Simulation summary

Gd₄N₂S₃ (space group No. 12); r²SCAN; magnetic moment per atom 0.00 μB/atom
Ca₂Co₂GeN (space group No. 71); r²SCAN; magnetic moment per atom 0.00 μB/atom